DFT results

We ran SCAN+rVV10 on RbY2TlTe4 [P-6m2, #187] and found that its CBM effective mass is 0.55 m_e.
When Li2TiSe3 [Imm2, #44] is calculated with DFT-PBEsol, the θ_D from elastic constants is 166.7 K.
We ran DFT (LDA) on KLuIn2Br6 [R3, #146] and found that its calculated E_g^dir is 3.402 eV.
When LiNiBr4 [I-4, #82] is calculated with r2SCAN0 (remark: not the ground state), the max. atomic spin moment m_s is 1.905 μB.